Task: estimate the r2SCAN+rVV10 result for a Si atom (bonded to 3 H, and to Ti of the surface) of intact adsorbed SiH4 on clean (001) face of TiSi2 in the C54 structure (areal coverage of 0.64 per square nanometer) (remark: the thin slab distorts; the surface is metastable, as it has a lower form).
Answer: shortest Si–H bond 1.50 Å, d_max(Si–H) 1.69 Å, interatomic distance of the Si-Ti bond (adsorbate to substrate) 2.65 Å and height relative to the topmost heavy atom of the surface before adsorption 2.0 Å

Task: estimate the r2SCAN+rVV10 result for the reaction HfCl4 → HfCl3* + Cl* on clean (10-10) facet of Ru (supercell area of 0.92 nm²) (remark: not checked against measurements; r2SCAN+rVV10's magnetism here may be an artefact).
Answer: final-state energy with products adsorbed, relative to reactants at infinite separation -4.16 eV

Q: What does LAK ΔSCF on r2SCAN geometries give for an In atom (neighbours O at 2.05, 2.06, 2.10 and 2.11 Å; nearest metal Zn at 3.07 Å; 2.53 Å from the defect) at an O vacancy (charge +2; the missing O was bonded to 1 In, 1 Ga and 1 Zn; nearest metals Ga at 2.1 Å, In at 2.5 Å, Zn at 2.5 Å, In at 3.3 Å and Ga at 3.4 Å) in InGaZnO4 (amorphous, low density, 4.75 g/cm³) (remark: not checked against measurements; a learned potential made the glass; without the cell's charged background, about 0.2 eV higher per unit of positive charge)?
A: The ΔBE(In 3d) relative to the In mean in the defect-free film is 0.78 eV.

Q: What does r2SCAN+rVV10 give for wurtzite Zn0.67Mg0.33O alloyed with Sr at 8.33% of the cation sites (zero stress, single Zn28Mg16Sr4O48 SQS, lowest-energy unconstrained switching path found, 48 f.u. reversed)?
A: The transition-state volume per cation is 25.03 Å^3, the c/a ratio at the transition state is 1.577 and the theoretical energy gap (at the transition state) is 2.10 eV.

Task: estimate the r2SCAN+rVV10 result for the reaction Al-O + H2O → Al-OH + H-O of one molecule with one Al-O bond in Zr2Al2O7 glass (at one 1.75 Å bond picked for a low transition state, with the attacked Al bonded to 4 O, and the leaving O to 2 Al and 1 Zr at angles of 108° and 112° to the bond, in the product) (remark: a learned potential made the glass; other bonds change too; the molecule falls apart with no barrier; the attacked bond doesn't fully break).
Answer: distance between the attacked Al and the leaving O 1.85 Å, distance of the molecule's oxygen atom from the attacked aluminum atom 1.91 Å, distance between the O of the molecule and the transferred H 2.21 Å and distance of the transferred hydrogen atom from the leaving oxygen atom 0.98 Å

Task: estimate the hybrid DFT (HSE06) result for the vacancy-N pair (V_O–N_O) in β-gallium oxide (C2/m, monoclinic) (lowest-energy structure taken separately for each charge) (remark: the supercell may bias an open shell's anisotropy; not checked against measurements).
Answer: formation energy shift per percent of tensile biaxial (001) strain, q = +2, at EF = EV -103 meV/% and formation energy change per unit tensile strain under [100] uniaxial stress, q = +2, EF at the valence band maximum -8 meV/%

Q: What does scalar-relativistic ωB97M-V give for an isolated pair of neutral Hf and Au atoms (lowest electronic state found, relative to the separate atoms) (remark: not checked against measurements)?
A: The two-body interaction energy at 1 Å separation is 298.3 eV.

Task: estimate the transition-state theory on optB88-vdW//r2SCAN+rVV10 result for the reaction [C4H11O2Si]* + Mo(CO)6 → [C4H11O2Si]Mo(CO)5* + CO at a full inhibitor layer of butyltrihydroxysilane (bound by Si(nBu)(OH)3 + H* → SiC4H11O2* + H2O; 2.8 per nm²) on a-SiO2 slab with 4.1 surface OH per nm² (1.45 nm² supercell, gas pressure 10 Pa) (remark: not checked against measurements; an unconfirmed saddle; one patch of a glass that a learned potential made; the separated products may be too high; the slab has a lower form; with estimated vibrations).
Answer: log10(r_net / s⁻¹) per site at 150 °C, competing reactions neglected -6.2, log10(r_net / s⁻¹) per site at 250 °C, competing reactions neglected -5.1 and log10(r_net / s⁻¹) per site at 350 °C, competing reactions neglected -4.3

Task: estimate the r2SCAN+rVV10 result for the reaction Si-O + HF → Si-F + H-O of one molecule with one Si-O bond in Si30B8O72 glass (a borosilicate with cation ratio B:Si = 4:15) (one site selected for a low-lying product, d(Si–O) = 1.63 Å, ∠Si–O–B = 137°, attacked Si with 4 O neighbors, leaving O with 1 B and 1 Si) (remark: the glass is a bond-switching model).
Answer: zero-point shift in the energy of the molecular precursor state at the bond (free gas and empty glass as reference) 0.08 eV, ZPE correction to the barrier measured from the separated reactants (free gas and empty glass) -0.01 eV and zero-point vibrational energy correction to the reaction energy (isolated molecule and bare glass as reactants) 0.13 eV

Q: What does CCSD(T)//ωB97X-D3(BJ) give for the electron-induced fragmentation of a free BCl2(NSi2H6) molecule into BCl2 + NSi2H6⁺ + 2e⁻ with the ion in a rearranged structure (remark: not checked against measurements)?
A: The reaction threshold energy from thermochemistry at 0 K is 11.63 eV.

Task: estimate the rev-vdW-DF2 result for Ru(chd)(CO)3 adsorbed on Al-terminated RuAl(100) precovered with 14.9 Al per nm² (1.61 nm² cell, chd: 1,3-cyclohexadiene) (remark: this method missed its lab check on clean surfaces; the surface itself rearranges; the layer is metastable; it binds differently on the clean surface).
Answer: change in adsorption energy relative to the clean surface (positive = weaker binding) 0.21 eV

Task: estimate the r2SCAN+rVV10 + harmonic transition-state theory on rescaled r2SCAN geometries and vibrations result for interstitial O diffusion in tungsten (W) (Pm-3n, cubic) (remark: the same calculation in r2SCAN missed its lab check on diffusivities).
Answer: log10 diffusivity (m²/s, T = 100 °C) -22.9, log10 diffusivity (m²/s, T = 400 °C) -15.5, log10 diffusivity (m²/s, T = 800 °C) -12.1, Arrhenius activation energy Ea of diffusion at 400 °C 1.22 eV and log₁₀[D₀/(m² s⁻¹)] at 400 °C -6.4

Q: What does DFT (PBEsol) give for BaMg2Ge2 (I4/mmm, tetragonal) (DFT-r2SCAN optimised crystal structure)?
A: The average Fermi velocity is 5.05 ×10⁵ m/s.

Q: What does DFT (r2SCAN) give for a Zn atom (bonded to 4 O; 3.01 Å from the defect) at an O vacancy holding one H (charge +1; as H on metal; the missing O was bonded to 1 In and 2 Zn; nearest metals Zn at 1.8 Å, In at 2.0 Å, Zn at 3.0 Å, Zn at 3.1 Å and Ga at 3.1 Å) in amorphous oxide with a metal composition of In:Ga:Zn = 1:1:4 (remark: such values missed their lab check; a learned potential made the glass)?
A: The electric quadrupole interaction constant C_Q(⁶⁷Zn) is 25.2 MHz and the electric field gradient asymmetry parameter is 0.14.

Task: estimate the HSE06 ΔSCF on r2SCAN geometries result for an In atom (neighbours O at 2.15, 2.16, 2.20, 2.26 and 2.27 Å; H at 1.78 Å; nearest metal Ga at 3.13 Å; 1.78 Å from the defect) at interstitial H (charge -1; as H on metal; nearest metals In at 1.8 Å, Zn at 1.8 Å, In at 2.8 Å, Zn at 2.8 Å and Zn at 3.0 Å) in amorphous oxide with a metal composition of In:Ga:Zn = 3:1:2 (remark: not checked against measurements; a learned potential made the glass; usually not the lowest form at this charge; includes a lasting rearrangement of the glass; without the cell's charged background, about 0.2 eV higher per unit of positive charge).
Answer: ΔBE(In 3d) relative to the In mean in the defect-free film -0.21 eV

Q: What does transition-state theory on PBE0-D3(BJ) on r2SCAN+rVV10 geometries give for one HCl molecule in low-k organosilicate glass (SiCOH) with a 2:3 CH3:Si ratio (Si27C18O45H54 supercell) (remark: not checked against measurements; the glass is a bond-switching model; uncertain by an order of magnitude or more; a real film may be far more permeable; in some cells one of the path's saddles is unconfirmed, so the barrier may be too low, or a lower path may be missing, or the top is approximate, as no saddle converged, or what the saddle joins is unconfirmed)?
A: The dilute-gas permeability at 200 °C (log10 of the value in mol/(m s Pa), median of 5 cells) is -15.5 and the dilute-gas permeability at 400 °C (log10 of the value in mol/(m s Pa), median of 5 cells) is -15.1.

Q: What does rev-vdW-DF2//r2SCAN+rVV10 give for WCl6 adsorbed on the hydrogen-terminated Si0.5Ge0.5(100) surface with a (2×1) dimer reconstruction and a single H on each dimer atom (undissociated, 0.82 molecules/nm²) (remark: not checked against measurements; the gap nearly closes, so it's sensitive to the cell and method; one random arrangement of the alloy)?
A: The Ead (negative values indicate attraction to the surface) is -0.66 eV.

Task: estimate the ωB97M-V//r2SCAN+rVV10 result for the reaction SiMe3(NMe2) → SiMe3* + NMe2* (dissociative adsorption) on bare monoclinic HfO2(-111) (1.31 nm² cell) (remark: r2SCAN+rVV10 missed its lab check on barriers).
Answer: surface reaction barrier from the adsorbed reactant, E_act 0.44 eV, saddle-point energy relative to the separated reactants -1.07 eV, reverse reaction barrier 0.51 eV and energetic span of the reaction path (largest rise from any state to a later one) 0.44 eV

Task: estimate the rev-vdW-DF2 result for the elementary step CHCHCHCHCCC* + O* → CCHCHCHCCC* + OH* on Mo(110) (remark: this method missed its lab check).
Answer: activation barrier from reactants adsorbed at infinite separation 1.36 eV

Task: estimate the ωB97M-V/SMD//B3LYP-D4 with no outer waters result for the aqueous conversion of [VOF3(H2O)2] (distorted octahedral, singlet) to [VOF3(H2O)] (square pyramidal, singlet) (any H2O consumed or released counted as liquid water) (remark: not checked against measurements).
Answer: standard-state Gibbs free energy change (25 °C) 1.8 kJ/mol

Q: What does PBEsol ΔSCF on r2SCAN+rVV10 geometries give for a Si atom (bonded to 2 H and 2 I) of intact adsorbed SiH2I2 on uncovered (111) face of iridium (areal coverage of 0.98 per square nanometer) (remark: not checked against measurements; at best metastable, as a reacted form is lower)?
A: The Si 2p3/2 CLS (reference: Si bonded to 2 H and 2 I in SiH2I2 gas, adsorbate-free surface WF added) is -1.42 eV.

Q: What does HISS + transition-state theory with a kT/h prefactor give for a Si DB backed by three C atoms near the 4H-SiC(11-20)/SiO2 interface (0.8 Å into the 4H-SiC from interface 2, total charge +1, reaction: Si-H → bare Si + H in a nearby bond) (remark: one path at one site in one model; the same calculation in HSE06 missed its lab check)?
A: The zero-point-corrected log10 of the reverse reaction rate in s⁻¹ at 125 °C is 8.3 and the zero-point-corrected log10 of the reverse reaction rate in s⁻¹ at 400 °C is 10.4.

Task: estimate the a mean-field microkinetic model on r2SCAN+rVV10//rev-vdW-DF2 (worse than guessing on published processes) result for thermal atomic layer deposition of CoSi on Co/Si-terminated CoSi(100) using Co(Me-amd)2 followed by SiH2Cl2 (doses: 10 Pa for 2 s then 100 Pa for 10 s, with 5 s purges, Me-amd: N,N'-dimethylacetamidinate) (remark: this model missed its lab check; growth from the precursor alone may be false; the precursor already loosens a ligand as it lands; the model has no sink for the precursor's carbon, so any that stays limits growth; some by-products' volatility is assumed; the precursor may be bound too weakly, as this method favours another spin; the slab's lower magnetic state isn't used; no growth of CoSi, with solid Si3N4 favoured; that may be false, as this functional puts deposition too far uphill; not yet steady).
Answer: net Co deposition per ALD cycle at 100 °C 0.00 atoms/nm² and net Si deposition per ALD cycle at 100 °C 0.0057 atoms/nm²

Task: estimate the rev-vdW-DF2//r2SCAN+rVV10 result for the reaction Si2H6(g) + H* → SiH3* + SiH4(g) (exchange with a surface group; the molecule's Si atom gives one of its own H atoms to the leaving group, and takes the surface's) at a surface Si atom on H-covered Si(001)-2×1, with one C atom just under the site (2.36 nm² cell) (remark: not checked against measurements).
Answer: adsorption energy prior to reaction, negative for binding -0.32 eV, net reaction energy including product desorption, from separated reactants to separated products -0.19 eV, pre-desorption reaction energy, from separated reactants to adsorbed products -0.34 eV and energy of desorption of the gaseous product 0.15 eV